Computed values

When a Cu interstitial neighboring a Ge dopant on a Si site in α-quartz silicon(IV) oxide [P3₂21, no. 154] (defect charge +2, electron spin 1/2, point symmetry ~C1) is calculated with r2SCAN on HSE06 geometries, the spin population summed over all Cu atoms is 0.70 electrons, the spin population summed over all Ge atoms is 0.00 electrons, the spin population summed over all O atoms is 0.30 electrons and the spin population summed over all Si atoms is 0.00 electrons. We ran PBEsol on HSE06 geometries on Cu on Ge's site in rutile GeO2 [P42/mnm] (charge 0, spin 3/2, about Cs symmetry) (remark: not a gapped ground state in this method) and found that its spin population summed over all Cu atoms is 0.98 electrons, its spin population summed over all Ge atoms is -0.01 electrons and its spin population summed over all O atoms is 2.03 electrons. We ran PBEsol on HSE06 geometries on Cu on Zn's site next to Li on Zn's site in wurtzite ZnO [P63mc] (charge -1, spin 1/2, about Cs symmetry) and found that its spin population summed over all Cu atoms is 0.59 electrons, its spin population summed over all Li atoms is 0.00 electrons, its spin population summed over all O atoms is 0.37 electrons and its spin population summed over all Zn atoms is 0.03 electrons.